Calculated properties

adsorbate-free Si(100) with buckled Si-Si dimers in a p(2×2) arrangement, surface Si atom (bonded to H and 3 Si, and to Al of the adsorbate; 0.4 Å below the adsorbate-free surface's top heavy atom) beside intact adsorbed AlHMe2, coverage 0.85 × 10¹⁴ cm⁻²
functional: HSE06 ΔSCF on r2SCAN+rVV10 geometries
remark: its lab check passed, but had no case like this; at best metastable, as a reacted form is lower
core-level Si 2p3/2 binding energy (from the vacuum level of the adsorbate-free surface, calibrated to one measured line): 105.26 eV
core-level Si 2p3/2 binding-energy shift (relative to the substrate's own line): 0.96 eV